Compound; Symmetry; System; Functional; Remark; Volume [Å³/atom]
Ba3ZrTi2O9; Cmm2; +1.6% biaxial strain in the (100) plane; rigid-ion Morse (force field); doubtful; 13.8
ordered Sn0.5Si0.5O2; C2; +1.5% biaxial strain in the (100) plane; SevenNet-l3i5 (machine-learned potential); -; 19.8